Simulation summary

Within r²SCAN+U and HSE06, KFeF4 (Cmcm) is found to have a high-frequency relative permittivity of 2.19, an ionic permittivity of 4.45, an index of refraction of 1.48, a birefringence of 0.019, a normal-incidence reflectance below the band gap of 0.037 and a high-frequency polarizability α_∞ of 6.20 Å³ per formula unit.
Within r²SCAN, RbHf2(PO4)3 (R-3c) is found to have an rms displacement of O along c at 298 K of 0.106 Å and an rms displacement of O perpendicular to c at 298 K of 0.113 Å.